Sr2HfSnO6 in P4/mcc
functional: DFT (r2SCAN)
energy relative to the I4/m ordering: 4.940 meV per atom

Sr₂ZrTiO₆ in No. 124
functional: DFT (PBE)
energy relative to the I4/m ordering: 13.06 meV per atom

Sr₂ZrHfO₆ in No. 124
functional: DFT (PBE)
remark: doubtful: it includes the strain energy of another functional's geometry
energy relative to the I4/m ordering: 0.869 meV per atom

Sr2NbRuO6 in P4/mbm
functional: RPBE
remark: doubtful: it includes the strain energy of another functional's geometry
energy relative to the I4/m ordering: 25.13 meV per atom

Sr₂HfTiO₆ in No. 127
functional: rSCAN
remark: doubtful: it includes the strain energy of another functional's geometry
energy relative to the I4/m ordering: -0.403 meV per atom

Sr₂ZrSnO₆ in No. 124
functional: DFT (r2SCAN)
remark: doubtful: it includes the strain energy of another functional's geometry
energy relative to the I4/m ordering: 7.350 meV per atom